Q: What does r²SCAN give for BeO6P2 in No. 14?
A: The field gradient Vzz (Be) is 0.051 ×10²¹ V/m², the field gradient's asymmetry (Be) is 0.99, the quadrupole coupling size (Be) is 0.065 MHz and the highest NQR line (Be) is 0.037 MHz.

Task: estimate the r2SCAN+rVV10 shifted to the HSE06 gap result for LaH2Br in R-3m.
Answer: refractive index at 589 nm (across c) 2.31 and refractive index at 589 nm (along c) 2.19

Q: What does r2SCAN+rVV10 give for GeHg2S4 in No. 121?
A: The band centre from the valence band top (filled shells, S 3p) is -2.31 eV.

Q: What does r2SCAN+rVV10 give for NH4(HF)3F in R3c?
A: The energy above hull is 0.0 meV/atom, the cohesive energy is 3.42 eV/atom and the density is 1.66 g/cm³.

Q: What does r²SCAN give for CrNi5P in No. 123?
A: The magnetisation is 0.47 T and the spin polarisation at Fermi level is 85 %.

Q: What does r²SCAN give for Sr2CaAu4Zn3 in P-4m2?
A: The states at the Fermi level is 0.47 per eV per atom.

Q: What does r2SCAN+rVV10 give for Na2Sr3Br8 in C2/m?
A: The mean Bader basin volume (Na) is 10.5 Å³, the mean Bader basin volume (Sr) is 19.3 Å³ and the mean Bader basin volume (Br) is 45.9 Å³.

Task: estimate the r2SCAN+rVV10 result for Ce2NpS6Tl2 in No. 12.
Answer: net moment 0.45 μB per atom